formula, symmetry, functional, reflectance at 450 nm [%], reflectance at 550 nm [%], reflectance at 633 nm [%], reflectance at 650 nm [%]
Au1 La1 Pd1 Sn1, No. 187, r2SCAN meta-GGA, 35, 45, 44, 46
Ac1 B4 Co4 Y1, No. 123, r2SCAN meta-GGA, 40, 48, 52, 52
Au2 Ba1 H6 K1, No. 15, r2SCAN meta-GGA, 21, 14, 12, 12
Mg1 Tb1, No. 221, r2SCAN meta-GGA, 59, 56, 55, 55
CrCo2Rh, I-4m2, r2SCAN meta-GGA, 59, 66, 63, 63
ordered RuTe0.5Se1.5, No. 6, r²SCAN+rVV10, 45, 44, 46, 46
Ag3 Bi3 In1 Se8, No. 166, r²SCAN+rVV10, 54, 53, 47, 46
ScHf2Ni2, P4/mbm, r2SCAN meta-GGA, 47, 56, 59, 60
Cu8SnS8, P-4m2, r2SCAN meta-GGA, 17, 13, 11, 11
Cu2Ag7, I4/mmm, r2SCAN meta-GGA, 72, 88, 93, 94
La3Ir4Zn7, C2/m, r2SCAN meta-GGA, 55, 58, 58, 58
Au1 Hf2 Si2, No. 127, r2SCAN meta-GGA, 48, 48, 51, 52